r2SCAN+rVV10 predicts that a free-standing (10-10) film of 6 cation layers cut from wurtzite (P63mc) AlN (at -2% biaxial strain, bare) (remark: not checked against measurements) has a bulk in-plane stress parallel to the 3.04 Å cell axis at the film's strain (negative if compressive) of -9.23 GPa, a bulk stress σyy at the same strain (y in-plane and perpendicular to the 3.04 Å cell edge, tension positive) of -8.61 GPa, a bulk shear stress magnitude τ at the same strain (in-plane, along the 3.04 Å cell edge) of 0.00 GPa, a surface stress component parallel to the 3.04 Å lattice vector (positive = tensile) of -3.01 N/m, a surface stress τ transverse to the 3.04 Å unit-cell edge (τ > 0 tensile) of -0.42 N/m and a magnitude of the surface shear stress along the 3.04 Å cell edge of 0.00 N/m.